{"formula": "cubic carbon (C)", "sg": "Fd3̄m", "case": "Si interstitial (Siᵢ), charge state 0, 2 unpaired spins, defect concentration 1e20 cm⁻³", "xc": "PBEsol (partly with r2SCAN force constants) + T-matrix and Boltzmann transport", "remark": "the same calculation in r2SCAN missed its lab check; leaves out scattering by the defect's spin or reorientation; from a small supercell, whose images affect the defect strongly", "lattice thermal conductivity at 300 K (free paths limited by boundaries to 20 nm) [W/(m K)]": 58.1, "lattice thermal conductivity at 300 K (free paths limited by boundaries to 100 nm) [W/(m K)]": 140, "lattice thermal conductivity at 300 K (free paths limited by boundaries to 1000 nm) [W/(m K)]": 264}
{"formula": "δ-Ni₂Si(100) slab in which one Ni atom 4.4 Å below the Ni-terminated surface is replaced by Hf", "case": "axes chosen so that b < a < c", "xc": "rev-vdW-DF2", "height of Hf above the clean surface's top atoms [Å]": -4.14, "displacement of Hf from the lattice site [Å]": 0.26, "distance from Hf to the nearest Ni [Å]": 2.58, "distance from Hf to the nearest Si [Å]": 2.63, "Bader charge of Hf [e]": 1.41, "largest displacement of a host atom [Å]": 0.51}
{"formula": "monoclinic ordered Hf₀.₅Zr₀.₅O₂", "sg": "Pc", "case": "Ti-on-Hf substitution (Ti_Hf), polar o-phase, (001) planes stacked Hf/Zr/Hf/Zr, q = -1, spin state S = 1/2, local symmetry ~C1", "xc": "PBEsol on HSE06 geometries", "net spin on all the Hf atoms [electrons]": 0.01, "net spin on all the O atoms [electrons]": 0.10, "net spin on all the Ti atoms [electrons]": 0.82, "net spin on all the Zr atoms [electrons]": 0.06}
{"formula": "cubic molybdenum (Mo)", "sg": "Im3̄m", "case": "boron interstitial at a 71° mixed dislocation with Burgers vector b = 1/2⟨111⟩, b = 1/2⟨111⟩, line direction ⟨111⟩, slip plane (110), defect spacing of 8.1 Å along the line", "xc": "RPBE on PBEsol geometries", "remark": "the same calculation in r2SCAN missed its lab check in other metals", "binding energy to the dislocation (positive if they attract) [eV]": 2.13}
{"formula": "4H-silicon carbide", "case": "Co-on-Si substitution (Co_Si), 4H polytype, charge -2, spin 3/2, on the hexagonal site of Si, about C3v symmetry, nucleus: Si with 4 C at 1.82 to 1.91 Å, 3.07 Å from the atom with the most spin, mean of 3 alike", "xc": "PBEsol on HSE06 geometries", "remark": "the isotropic part lacks core polarization", "isotropic ²⁹Si hyperfine coupling a [MHz]": -5.28, "axial ²⁹Si hyperfine coupling b (A∥ = a + 2b) [MHz]": -0.50}
{"formula": "a-InGaZnO (In:Ga:Zn = 4:1:1)", "case": "O atom (bonded to 4 In at 2.15 to 2.18 Å), melt-quench model no. 4, without defects", "xc": "r²SCAN", "remark": "such values missed their lab check; a learned potential made the glass", "quadrupole coupling C_Q of ¹⁷O [MHz]": 2.50, "field-gradient asymmetry η": 0.05}
{"formula": "loss of one H atom from adsorbed CH₃NH₂ to the Cu(111) surface, leaving CH₂NH₂* and H*", "xc": "rev-vdW-DF2", "remark": "not checked against measurements", "reaction energy (each species adsorbed separately) [eV]": 0.93}
{"formula": "TiO₂ in the rutile structure with Ti partially replaced by Ga and Ta (2 and 2, respectively, in 8 formula units)", "case": "lowest-energy arrangement identified, zero stress, space group Cm (No. 8)", "xc": "r2SCAN+rVV10", "remark": "not checked against measurements", "share of O in the valence band edge": 0.99, "share of Ti in the conduction band edge": 0.75, "share of O in the conduction band edge": 0.09, "share of Ga in the conduction band edge": 0.08, "share of Ta in the conduction band edge": 0.08}